At the r2SCAN on r2SCAN+rVV10 geometries level, one Ar atom in densified amorphous SiO2 (at one cell's bottleneck, in a ring of 8 Si and 8 O atoms, centred 1.9 Å from the nearest atom of the undisturbed glass, closest contact Ar to O 2.49 Å) (remark: not checked against measurements; the glass is a bond-switching model) shows a percolation barrier for permeation through the glass, measured from the free gas of 1.82 eV and a bottleneck energy of the easiest diffusion path through the glass, relative to the most stable site of 1.83 eV.
According to r2SCAN+rVV10, one HF molecule in Si₂₇C₁₈O₄₅H₅₄ supercell representing low-k OSG (SiCOH) with 2 terminal methyls per 3 Si (at the bottleneck in one periodic cell, closest contact 2.10 Å between H of the gas and H of the glass, opening centred 1.93 Å from the nearest atom of the undisturbed structure) (remark: not checked against measurements; the glass is a bond-switching model; the gas only turns or shifts at the saddle) has a percolation barrier for permeation through the glass, measured from the free gas of -0.23 eV, a bottleneck energy of the easiest diffusion path through the glass, relative to the most stable site of 0.30 eV and a ΔZPE (permeation barrier) of 0.02 eV.